Computed values

At the GGA-PBEsol level, the WMoN₂ (100) surface in Imm2, No. 44 (4.3 Å thick) shows a mean distance to the nearest neighbour of 2.074 Å, a distance between the film's outermost nuclei of 2.679 Å and a shortest distance between two atoms of 2.037 Å. At the GGA-PBE level, Sr₇Mg in P6̄m2, No. 187 shows an energy of formation of 0.04 eV per atom.